- amorphous In-Ga-Zn oxide (In:Ga:Zn = 3:1:1), Ga atom (neighbours O at 1.80, 1.82, 1.84 and 1.85 Å; nearest metal In at 3.03 Å), defect-free, quenched sample 5: r²SCAN ΔSCF (remark: not checked against measurements; a learned potential made the glass) core-level Ga 2p binding-energy shift (relative to its element's mean in the defect-free film) -0.05 eV
- unsupported 6-cation-layer slab model of the (111) surface of cubic fluorite CeO2 (Fm-3m), 1×2 cell, bare, 1 Zr_Ce per 102 Å² cell, dopants in the outermost cation layer: PBEsol on r²SCAN+rVV10 geometries (remark: not checked against measurements) solution energy (taking up monoclinic ZrO2 and giving off fluorite CeO2) 0.753 eV per Zr, change on doping in the vacuum-level step (face near the dopants minus far face) 0.02 eV
- missing O atom at the (010) 180° domain wall of ferroelectric orthorhombic HfO2 (space group Pca2₁), with the tetragonal pattern kept and the polar layers in register, at +1% biaxial strain across the polar axis, charge +2, defect at (0.25, 0.75, 0.25) of the non-polar parent's cell, 3-fold O site, one defect per 53 Å² of wall: r²SCAN on r²SCAN+rVV10 geometries (remark: not checked against measurements; the wall slides freely from some places; the wall is held partway through a step, so it depends on the defects' spacing; uncorrected for its images' field, which can attract the wall) binding energy to the wall (positive if they attract) 0.512 eV
- uncoated beta-Ga2O3(010), ordered monolayer of the sulfonic acid C18H38O3S (R-SO3H → RSO3* + H*, R = octadecyl, H* on a surface anion), 2.91 molecules/nm², 2 per cell: optB88-vdW on rev-vdW-DF2 geometries (remark: not checked against measurements; the uncoated surface has a lower, rebuilt form) reaction energy per molecule (from the uncoated surface and the gas, negative if favourable) -5.02 eV
- tetragonal (P42/nmc) HfO2 with Sr on 3.12% of the cation sites, compensating vacancies on 1.56% of the O sites and uncompensated vacancies on 1.56% of the O sites, stress-free, one quasi-random Hf31SrO62 cell: r²SCAN+rVV10 (remark: not checked against measurements; the tetragonal cell is distorted, and is tetragonal only on average) mean optical permittivity 4.84
- Na-Sc codoped zincblende ZnO with 25% and 25% of the cations replaced, respectively, no applied stress, one SQS realization with cell contents Zn24Na12Sc12O48: r²SCAN+rVV10 (remark: the same calculation in HSE06 missed its lab check) theoretical band gap (counting any defect levels) 1.42 eV
- aqueous-phase B–O bond scission by H2O, assisted by NH3, in the B(OH)F–OSi(OH)3 cluster model of borosilicate glass, associative attack at 1 molar etchant, with 3 more water molecules included explicitly: r²SCAN-D4/SMD//B3LYP-D4 (remark: this method missed its lab check) Gibbs energy of the reactant complex relative to the separated reactants (25 °C) 5.5 kJ/mol, Gibbs energy of the first transition state relative to the separated reactants (B-O forms, 25 °C) 12.7 kJ/mol, Gibbs energy of the first intermediate relative to the separated reactants (adduct, 25 °C) -8.4 kJ/mol, Gibbs energy of the second intermediate relative to the separated reactants (adduct, 25 °C) -37.8 kJ/mol, Gibbs energy of the third transition state relative to the separated reactants (B-O breaks, 25 °C) 10.4 kJ/mol, Gibbs energy of the product complex relative to the separated reactants (25 °C) -14.6 kJ/mol
- BP (F-43m) with Si on 3.12% of the P sites (1.3×10²¹ cm⁻³), periodic array of neutral dopants, at the undoped r2SCAN lattice, no spin-orbit coupling: r²SCAN (remark: the same calculation in HSE06 missed its lab check) optical effective mass (undoped host with as many holes in rigid bands) 0.416 m_e, unscreened plasma energy (undoped host with as many holes in rigid bands) 2.11 eV
- third transition state (TS3) for H2O2 cleaving the Ge-O bond of the Ge(OGeH3)(OH)2-OGeH3 cluster model of GeO2 in aqueous solution, with the O-O bond of H2O2 retained, 3 further explicit waters, etchant at 1 mol/L, associative path; at this point: Ge-O breaks: ωB97M-V/SMD//B3LYP-D4 Ge-O Wiberg bond order (bond to the leaving group) 0.15, intrinsic atomic orbital charge on the central Ge 1.73 e, intrinsic atomic orbital charge on the leaving O -0.84 e
- c-[CCHCHCHCHCH]* → CHCHCHCHCCH* on Cu(111): optB88-vdW//rev-vdW-DF2 (remark: not checked against measurements) reaction energy (each species adsorbed separately) 1.86 eV
- BN [P6_3/mmc, hexagonal], layered hexagonal, tensile strain along [10-10], remaining stress components relaxed to zero: r²SCAN+rVV10 gap between the layers (at 12.5% tensile strain) 3.215 Å, gap between the layers (at 15% tensile strain) 3.192 Å, gap between the layers (at 17.5% tensile strain) 3.202 Å, gap between the layers (at 20% tensile strain) 3.190 Å, gap between the layers (at 22.5% tensile strain) 3.166 Å
- V_O–N complex near the a-HfO2/a-In2O3 interface, a-HfO2 side of interface 1, d = 0.0 Å: r²SCAN (remark: one site in one model; the defect moves or rebonds away from this site; includes a wider rearrangement of the stack; the same calculation in HSE06 missed its lab check) transition level above valence band of amorphous In2O3 (+4/+3) 0.92 eV